free-standing brookite TiO2(001) slab with 6 cation layers, planes indexed using lattice constants 9.2, 5.4, 5.1 Å, after adsorption of 7 H2O on each face of the 50 Å² cell
functional: one-shot HSE06 on r2SCAN+rVV10 orbitals and geometries
remark: not checked against measurements; some molecules are loosely bound and turn easily; sensitive to the arrangement of H; one-shot gaps come out too wide in this compound; the k-mesh can miss a band edge
χ (bulk CBM, two-surface average): 3.30 eV

unsupported (110) nanosheet of 16 cation layers taken from cubic rock-salt ZnO (Fm-3m), clean surface
functional: r2SCAN+rVV10
remark: not checked against measurements; the k-mesh can miss a band edge
χ (bulk CBM, two-surface average): 4.08 eV

a free-standing (011) film of 8 cation layers cut from polar orthorhombic (Pca21) ZrO2, polar axis c, with 1 NH3 taken up on each face per 38 Å² cell
functional: one-shot HSE06 on r2SCAN+rVV10 orbitals and geometries
remark: not checked against measurements; it may have no barrier to the lower form; sensitive to the arrangement of H; only metastable; the k-mesh can miss a band edge
electron affinity χ of the positively poled surface, referenced to the bulk conduction band minimum: 0.72 eV
electron affinity from the bulk CBM at the negative polar surface: 2.66 eV

substrate-free Hf0.5Zr0.5O2 film with a thickness of 8 cation layers, cut parallel to the (101) plane of the polar Pca21 crystal, polar axis c, Hf and Zr in alternate planes, at -1.5% biaxial strain, with 1 × (OH⁻ added on the positive face and H⁺ added on the negative face) per 36 Å² cell
functional: HSE06 on r2SCAN+rVV10 geometries
remark: not checked against measurements; sensitive to the arrangement of H; the k-mesh can miss a band edge
electron affinity χ of the positively poled surface, referenced to the bulk conduction band minimum: 1.32 eV
electron affinity from the bulk CBM at the negative polar surface: 1.22 eV